When Ca2CrN3 (space group P-1) is calculated with r2SCAN shifted to the HSE06 gap, the n (λ = 589 nm, E at 8° to a) is 2.57, the principal refractive index at 589 nm approximately along b* is 2.83 and the RI at 589 nm (close to the ab-plane normal) is 3.21.
When KCdVCl6 (space group Cc) is calculated with r2SCAN+U+rVV10 shifted to the HSE06 gap, the RI at 589 nm (4° from the c axis) is 1.76, the index of refraction at 10° to the b-axis for a wavelength of 589 nm is 1.79 and the n (λ = 589 nm, E at 11° to a) is 1.79.
We ran r2SCAN shifted to the HSE06 gap on YBi2TaO7 (space group Imma) and found that its n (E ∥ a, λ = 589 nm) is 2.45, its refractive index n_b at 589 nm is 2.47 and its real part of the refractive index for E ∥ c at 589 nm is 2.39.
When Tl3VCl7 (space group Cm) is calculated with r2SCAN+U+rVV10 shifted to the HSE06 gap, the RI at 589 nm (5° from the c axis) is 1.66, the refractive index n_b at 589 nm is 1.82 and the index of refraction at 589 nm approximately perpendicular to the bc-plane is 2.36.
We ran r2SCAN shifted to the HSE06 gap on NaTiSbO5 (space group C2/c) and found that its n (λ = 589 nm, E at 19° to a) is 1.85, its RI at 589 nm (42° from the c axis) is 1.88 and its refractive index n_b at 589 nm is 1.92.
When Al2MoO6 (space group P42/mnm) is calculated with r2SCAN shifted to the HSE06 gap, the RI at 589 nm (polarization ⊥ c) is 2.40 and the real part of the refractive index for E ∥ c at 589 nm is 2.55.
We ran r2SCAN+rVV10 shifted to the HSE06 gap on Tl2Y2Te3S (space group P3m1) and found that its RI at 589 nm (polarization ⊥ c) is 3.24 and its real part of the refractive index for E ∥ c at 589 nm is 3.37.
We ran r2SCAN+rVV10 shifted to the HSE06 gap on Rb2Y2SeS3 (space group P3m1) and found that its RI at 589 nm (polarization ⊥ c) is 2.31 and its real part of the refractive index for E ∥ c at 589 nm is 2.20.
When W3Se4S2 (space group P-6m2) is calculated with r2SCAN shifted to the HSE06 gap with spin–orbit coupling, the RI at 589 nm (polarization ⊥ c) is 4.46 and the real part of the refractive index for E ∥ c at 589 nm is 3.11.
When NaCl5 (space group Cm) is calculated with r2SCAN+rVV10 shifted to the HSE06 gap, the RI at 589 nm (39° from the c axis) is 1.54, the refractive index n_b at 589 nm is 1.62 and the n (λ = 589 nm, E at 45° to a) is 2.45.
When U3O7F (space group Amm2) is calculated with r2SCAN+U shifted to the HSE06 gap, the n (E ∥ a, λ = 589 nm) is 2.26, the refractive index n_b at 589 nm is 2.09 and the real part of the refractive index for E ∥ c at 589 nm is 2.15.
When BaGeRuO5 (space group C2/c) is calculated with r2SCAN shifted to the HSE06 gap, the index of refraction for 589 nm light polarized perpendicular to the bc-plane is 2.18, the refractive index n_b at 589 nm is 2.22 and the real part of the refractive index for E ∥ c at 589 nm is 3.72.
When Rb2PtNp3O12 (space group R-3m) is calculated with r2SCAN shifted to the HSE06 gap, the RI at 589 nm (polarization ⊥ c) is 2.30 and the real part of the refractive index for E ∥ c at 589 nm is 2.40.
We ran r2SCAN+rVV10 shifted to the HSE06 gap on K2PbCl2F2 (space group I4/mmm) and found that its RI at 589 nm (polarization ⊥ c) is 1.67 and its real part of the refractive index for E ∥ c at 589 nm is 1.79.
When Pd2AuBr6 (space group C2/m) is calculated with r2SCAN+rVV10 shifted to the HSE06 gap, the refractive index along c* at a wavelength of 589 nm is 2.35, the n (E ∥ a, λ = 589 nm) is 2.82 and the refractive index n_b at 589 nm is 3.14.
We ran r2SCAN+rVV10 shifted to the HSE06 gap on C6H14ClNO3Zn (space group P-1) and found that its index of refraction at 589 nm approximately perpendicular to the bc-plane is 1.61, its index of refraction at 5° to the b-axis for a wavelength of 589 nm is 1.62 and its RI at 589 nm (4° from the c axis) is 1.65.
When C15H10BF2NO (space group P-1) is calculated with r2SCAN+rVV10 shifted to the HSE06 gap, the n (λ = 589 nm, E at 19° to a) is 1.57, the index of refraction at 33° to the b-axis for a wavelength of 589 nm is 2.05 and the RI at 589 nm (41° from the c axis) is 2.54.
We ran r2SCAN shifted to the HSE06 gap on Na6Zn(SO4)4·2H2O (space group P-1) and found that its index of refraction at 13° to the b-axis for a wavelength of 589 nm is 1.54, its n (λ = 589 nm, E at 34° to a) is 1.55 and its RI at 589 nm (42° from the c axis) is 1.56.
We ran r2SCAN+rVV10 shifted to the HSE06 gap on RbPb2NpBr8 (space group P2/m) and found that its RI at 589 nm (26° from the c axis) is 1.95, its refractive index n_b at 589 nm is 2.00 and its n (λ = 589 nm, E at 27° to a) is 2.03.
When Ag2PtCl2F4 (space group C2/m) is calculated with r2SCAN shifted to the HSE06 gap, the refractive index n_b at 589 nm is 2.09, the RI at 589 nm (29° from the c axis) is 2.11 and the n (λ = 589 nm, E at 20° to a) is 2.27.
When SrZnAsF (space group P4/nmm) is calculated with r2SCAN shifted to the HSE06 gap, the RI at 589 nm (polarization ⊥ c) is 3.05 and the real part of the refractive index for E ∥ c at 589 nm is 2.66.
When La4O3N2 (space group C2/m) is calculated with r2SCAN shifted to the HSE06 gap, the n (λ = 589 nm, E at 25° to a) is 2.32, the RI at 589 nm (60° from the c axis) is 2.37 and the refractive index n_b at 589 nm is 2.38.
We ran r2SCAN+rVV10 shifted to the HSE06 gap on FrCeCuS3 (space group Cmcm) and found that its n (E ∥ a, λ = 589 nm) is 3.32, its refractive index n_b at 589 nm is 2.42 and its real part of the refractive index for E ∥ c at 589 nm is 3.45.
When YAg3S3 (space group R-3) is calculated with r2SCAN shifted to the HSE06 gap, the RI at 589 nm (polarization ⊥ c) is 2.96 and the real part of the refractive index for E ∥ c at 589 nm is 3.00.